LAK on r2SCAN geometries run on amorphous indium zinc oxide with an atomic In:Zn ratio of 2:1, O atom (bonded to 4 In; 3.91 Å from the defect) at interstitial H (charge +1; as a hydroxyl; nearest metals In at 2.6 Å, In at 2.7 Å, In at 2.8 Å, In at 2.9 Å and In at 3.0 Å) (remark: such values missed their lab check; a learned potential made the glass) finished: NQCC C_Q for ¹⁷O = 1.75 MHz
r2SCAN run on amorphous mixed oxide of indium, gallium and zinc in the atomic proportions 1:3:6, O atom (bonded to 2 Ga and 1 Zn; 2.75 Å from the defect) at interstitial H (charge +1; as a hydroxyl; nearest metals Ga at 2.4 Å, Ga at 2.5 Å, Zn at 2.8 Å, In at 3.4 Å and Zn at 3.5 Å) (remark: such values missed their lab check; a learned potential made the glass) finished: NQCC C_Q for ¹⁷O = 5.13 MHz, quadrupolar asymmetry parameter ηQ = 0.83
r2SCAN with semicore states run on amorphous mixed oxide of indium, gallium and zinc in the atomic proportions 1:1:2, O atom (bonded to 1 In, 1 Ga and 2 Zn at 1.86 to 2.32 Å), quenched, defect-free, sample ID 8 (remark: such values missed their lab check; a learned potential made the glass) finished: NQCC C_Q for ¹⁷O = 3.81 MHz
r2SCAN run on amorphous gallium zinc oxide with an atomic Ga:Zn ratio of 1:1, O atom (bonded to 2 Ga and 1 Zn; 3.07 Å from the defect) at an O vacancy holding one H (charge +1; as H on metal; the missing O was bonded to 2 Ga and 1 Zn; nearest metals Ga at 1.8 Å, Zn at 2.0 Å, Ga at 3.1 Å, Ga at 3.5 Å and Zn at 3.6 Å) (remark: such values missed their lab check; a learned potential made the glass) finished: NQCC C_Q for ¹⁷O = 4.72 MHz, quadrupolar asymmetry parameter ηQ = 0.61
LAK on r2SCAN geometries run on amorphous indium gallium oxide with an atomic In:Ga ratio of 1:1, O atom (bonded to 1 In and 2 Ga at 1.85 to 2.25 Å), quenched, defect-free, sample ID 6 (remark: such values missed their lab check; a learned potential made the glass) finished: NQCC C_Q for ¹⁷O = 4.82 MHz
r2SCAN run on amorphous InGaZnO₄ with a low mass density of 5.53 g cm⁻³, O atom (bonded to 1 Ga and 3 Zn; 3.55 Å from the defect) at interstitial H (charge +1; as a hydroxyl; nearest metals Zn at 2.4 Å, Ga at 2.7 Å, Zn at 2.8 Å, Ga at 2.8 Å and Zn at 2.9 Å) (remark: such values missed their lab check; a learned potential made the glass; the sign means little, as η is near 1) finished: NQCC C_Q for ¹⁷O = 2.29 MHz, quadrupolar asymmetry parameter ηQ = 0.94
HSE06 on r2SCAN geometries run on amorphous mixed oxide of indium, gallium and zinc in the atomic proportions 4:1:1, O atom (bonded to 2 In and 1 Ga; 3.16 Å from the defect) at an O vacancy (charge 0; the missing O was bonded to 2 In, 1 Ga and 1 Zn; nearest metals Zn at 1.7 Å, Ga at 1.7 Å, In at 2.4 Å, In at 2.4 Å and Ga at 3.3 Å) (remark: such values missed their lab check; a learned potential made the glass) finished: NQCC C_Q for ¹⁷O = 5.50 MHz
HSE06 on r2SCAN geometries run on amorphous gallium zinc oxide with an atomic Ga:Zn ratio of 2:1, O atom (bonded to 2 Ga and 1 Zn; 2.58 Å from the defect) at an O vacancy (charge +2; the missing O was bonded to 2 Ga and 2 Zn; nearest metals Ga at 2.1 Å, Ga at 2.3 Å, Zn at 2.4 Å, Zn at 2.7 Å and Ga at 3.6 Å) (remark: such values missed their lab check; a learned potential made the glass) finished: NQCC C_Q for ¹⁷O = 5.57 MHz
HSE06 on r2SCAN geometries run on amorphous indium zinc oxide with an atomic In:Zn ratio of 1:3, O atom (bonded to 3 Zn; 2.91 Å from the defect) at an O vacancy with one H 3.7 Å away (charge -1; as H on metal; the missing O was bonded to 4 Zn; the metals nearest to the vacant site are Zn at 1.3 Å, Zn at 1.7 Å, Zn at 1.7 Å, Zn at 2.8 Å and In at 3.3 Å) (remark: such values missed their lab check; a learned potential made the glass; it may ionize in a larger cell; metals trap two of the electrons, and in HSE06 such forms are almost never as stable as charge +1; includes a lasting rearrangement of the glass) finished: NQCC C_Q for ¹⁷O = -2.84 MHz
r2SCAN run on amorphous In-Ga-Zn oxide (In:Ga:Zn = 3:2:1), O atom (bonded to 3 In and 1 Zn; 3.93 Å from the defect) at an O vacancy with one H 2.3 Å away (charge -1; as H on metal; the missing O was bonded to 2 In and 2 Ga; the metals nearest to the vacant site are In at 1.8 Å, Ga at 2.2 Å, In at 2.4 Å, Ga at 2.4 Å and In at 2.8 Å) (remark: such values missed their lab check; a learned potential made the glass; metals trap two of the electrons, and in HSE06 such forms are almost never as stable as charge +1) finished: NQCC C_Q for ¹⁷O = 1.50 MHz, quadrupolar asymmetry parameter ηQ = 0.52
r2SCAN run on amorphous indium gallium oxide with an atomic In:Ga ratio of 2:1, O atom (bonded to 4 In; 3.90 Å from the defect) at interstitial H (charge +1; as a hydroxyl; nearest metals In at 2.3 Å, In at 2.5 Å, In at 2.8 Å, In at 2.8 Å and In at 2.8 Å) (remark: such values missed their lab check; a learned potential made the glass) finished: NQCC C_Q for ¹⁷O = -3.44 MHz, quadrupolar asymmetry parameter ηQ = 0.79
HSE06 on r2SCAN geometries run on amorphous mixed oxide of indium, gallium and zinc in the atomic proportions 5:1:3, O atom (bonded to 3 In and 1 Zn; 2.74 Å from the defect) at an O vacancy holding one H (charge -1; as H on metal; the missing O was bonded to 1 In, 1 Ga and 1 Zn; nearest metals Zn at 1.5 Å, In at 2.1 Å, Ga at 2.5 Å, Zn at 3.3 Å and Zn at 3.4 Å) (remark: such values missed their lab check; a learned potential made the glass; it may ionize in a larger cell; metals trap two of the electrons, and in HSE06 such forms are almost never as stable as charge +1) finished: NQCC C_Q for ¹⁷O = 2.08 MHz